First-principles data

## Ba5SrS6 [C2/m]
r²SCAN+rVV10 results
G-modulus: 27.6 GPa
modulus of elasticity: 69.4 GPa
Poisson ratio (ν): 0.26
ρ_calc: 4.22 g/cm3
K: 47.6 GPa
universal anisotropy index (5G_V/GR + KV/KR − 6): 0.90

## Y6C2Te3S [C2/m]
r²SCAN results
G-modulus: 58.1 GPa
modulus of elasticity: 142 GPa
Poisson ratio (ν): 0.22
ρ_calc: 5.78 g/cm3
K: 85.8 GPa
universal anisotropy index (5G_V/GR + KV/KR − 6): 0.24

## BaCrN3 [P2_1/m]
r²SCAN results
G-modulus: 47.1 GPa
modulus of elasticity: 120 GPa
Poisson ratio (ν): 0.27
ρ_calc: 5.12 g/cm3
K: 86.6 GPa
universal anisotropy index (5G_V/GR + KV/KR − 6): 0.49

## ZnCoMnF6 [P-31c]
r²SCAN+U results
G-modulus: 34.8 GPa
modulus of elasticity: 93.3 GPa
Poisson ratio (ν): 0.34
ρ_calc: 4.51 g/cm3
K: 94.1 GPa
universal anisotropy index (5G_V/GR + KV/KR − 6): 0.64